crystal, space group, method, result
CuP₄, "P2₁/c, No. 14", r²SCAN, mean net atomic charge of Cu from Bader analysis 0.42 e; mean net atomic charge of P from Bader analysis -0.10 e
Nb₂Pd₉Zn, "P4/mmm, No. 123", r²SCAN, mean net atomic charge of Nb from Bader analysis 1.52 e; mean net atomic charge of Pd from Bader analysis -0.39 e; mean net atomic charge of Zn from Bader analysis 0.51 e
BaLa₄S₅, "C2/m, No. 12", r²SCAN+rVV10, mean net atomic charge of Ba from Bader analysis 1.27 e; mean net atomic charge of La from Bader analysis 1.62 e; mean net atomic charge of S from Bader analysis -1.55 e
BaAu₈Zn₄, "I4/mmm, No. 139", r²SCAN, mean net atomic charge of Ba from Bader analysis 1.32 e; mean net atomic charge of Au from Bader analysis -0.43 e; mean net atomic charge of Zn from Bader analysis 0.52 e
Ba₄BiIr₃O₁₂, "C2/m, No. 12", r²SCAN, mean net atomic charge of Ba from Bader analysis 1.63 e; mean net atomic charge of Bi from Bader analysis 2.02 e; mean net atomic charge of Ir from Bader analysis 1.73 e; mean net atomic charge of O from Bader analysis -1.14 e
MgRu5Al6, Immm, r²SCAN, mean net atomic charge of Mg from Bader analysis 1.57 e; mean net atomic charge of Ru from Bader analysis -2.53 e; mean net atomic charge of Al from Bader analysis 1.84 e
ScAgAuAl, "F4̄3m, No. 216", r²SCAN, mean net atomic charge of Sc from Bader analysis 1.60 e; mean net atomic charge of Ag from Bader analysis -0.85 e; mean net atomic charge of Au from Bader analysis -1.84 e; mean net atomic charge of Al from Bader analysis 1.08 e
CoIn2Se4, I-42m, r²SCAN+rVV10, mean net atomic charge of Co from Bader analysis 0.79 e; mean net atomic charge of In from Bader analysis 1.12 e; mean net atomic charge of Se from Bader analysis -0.76 e
ZrFe₂B₂, "I4/mmm, No. 139", r²SCAN, mean net atomic charge of Zr from Bader analysis 1.76 e; mean net atomic charge of Fe from Bader analysis 0.11 e; mean net atomic charge of B from Bader analysis -0.99 e
Rb3K4LiCl8, C2/m, r²SCAN+rVV10, mean net atomic charge of Rb from Bader analysis 0.84 e; mean net atomic charge of K from Bader analysis 0.85 e; mean net atomic charge of Li from Bader analysis 0.94 e; mean net atomic charge of Cl from Bader analysis -0.86 e
Hf8Fe2Pt, C2/m, r²SCAN, mean net atomic charge of Hf from Bader analysis 0.85 e; mean net atomic charge of Fe from Bader analysis -2.14 e; mean net atomic charge of Pt from Bader analysis -2.56 e
TiNbGaAl, "Pmmm, No. 47", r²SCAN, mean net atomic charge of Ti from Bader analysis 1.06 e; mean net atomic charge of Nb from Bader analysis 0.01 e; mean net atomic charge of Ga from Bader analysis -1.17 e; mean net atomic charge of Al from Bader analysis 0.09 e
huntite (CaMg₃(CO₃)₄), -, r²SCAN, mean net atomic charge of Ca from Bader analysis 1.67 e; mean net atomic charge of Mg from Bader analysis 1.78 e; mean net atomic charge of C from Bader analysis 2.40 e; mean net atomic charge of O from Bader analysis -1.39 e
La5Se5S, C2/m, r²SCAN+rVV10, mean net atomic charge of La from Bader analysis 1.67 e; mean net atomic charge of Se from Bader analysis -1.35 e; mean net atomic charge of S from Bader analysis -1.59 e
BiIn3Te6, P21/m, r²SCAN+rVV10, mean net atomic charge of Bi from Bader analysis 0.72 e; mean net atomic charge of In from Bader analysis 0.84 e; mean net atomic charge of Te from Bader analysis -0.54 e
NiInGa, F-43m, r²SCAN, mean net atomic charge of Ni from Bader analysis -0.60 e; mean net atomic charge of In from Bader analysis 0.43 e; mean net atomic charge of Ga from Bader analysis 0.16 e